First-principles data

* bare w-ZnO(10-10), surface Zn atom (bonded to 3 O, and to N of the adsorbate; level with the adsorbate-free surface's top heavy atom; Zn-O 1.91 to 2.01 Å, Zn-adsorbate N 2.04 Å) beside the adsorbed product of the step Hf(NMe2)4 → Hf(NMe2)3* + NMe2*, 0.75 nm⁻² coverage: PBEsol ΔSCF on r2SCAN+rVV10 geometries (remark: its lab check passed, but had no case like this; the product may have lower forms) Zn 2p3/2 BE shift from the substrate signal 0.00 eV
* pristine surface of amorphous InGaZnO₄, surface Zn atom (bonded to 3 O, and to S of the adsorbate; 1.5 Å below the adsorbate-free surface's top heavy atom; one of 2 alike) beside reacted EtSH (split into C2H5S (on Zn) and H (on O)), 0.86 nm⁻² coverage: r2SCAN ΔSCF on r2SCAN+rVV10 geometries (remark: its lab check passed, but had no case like this; one small patch, and a learned potential made the glass; other products may be lower) Zn 2p3/2 BE shift from the substrate signal 0.14 eV, initial-state contribution to the Zn 2p3/2 core-level shift relative to the substrate peak 0.29 eV, final-state contribution to the Zn 2p3/2 core-level shift relative to the substrate peak -0.15 eV